DFT results

Calculations on a free-standing (111) film of 5 cation layers cut from rhombohedral (R3) HfO2 (indexed on a 5.1 × 5.1 × 5.1 Å cell, with 1 HF taken up on each face per 44 Å² cell, faces named by its polarization as cut) with PBEsol on r2SCAN+rVV10 geometries (remark: not checked against measurements; the film left that phase as it relaxed, and what it became depends on the search; rough, as the bare film leaves this phase) yield an E_ads per HF on the clean slab (negative if exothermic) of -2.115 eV.

Calculations on a Ga atom (bonded to 4 O; 3.97 Å from the defect) at interstitial H (charge -1; as a hydroxyl; nearest metals Zn at 2.3 Å, Zn at 2.5 Å, Zn at 2.6 Å, Zn at 2.6 Å and Ga at 2.8 Å) in amorphous gallium zinc oxide with an atomic Ga:Zn ratio of 1:1 with DFT-r2SCAN (remark: such values missed their lab check; a learned potential made the glass; metals trap two of the electrons) yield a NQCC C_Q for Ga-71 of -8.4 MHz and a quadrupolar asymmetry parameter η_Q of 0.52.

With PBEsol + Landauer transport, we obtain for the Al impurity in the Σ = 7 (0001) twist grain boundary of hcp ruthenium (taking the place of ruthenium atoms, 0.75 solute atoms per square nanometre) (remark: the same calculation in r2SCAN missed its lab check on pure metals' clean boundaries; may not be converged) a ΔRA relative to the clean boundary of 0.046 fΩ m², a RA product of 0.671 fΩ m², a R̄ of 53.0 % and a G/A (Landauer) of 0.7886 ×10¹⁵ S/m².

Calculations on Cd on Si's site in alpha-quartz SiO2 in P3221 (charge -1, spin 1/2, about C1 symmetry, nucleus: Si with 4 O at 1.60 to 1.62 Å, 3.51 Å from the atom with the most spin) with DD-PBE0 on HSE06 geometries yield an atomic spin population (Voronoi partitioning) of 0.000 electrons.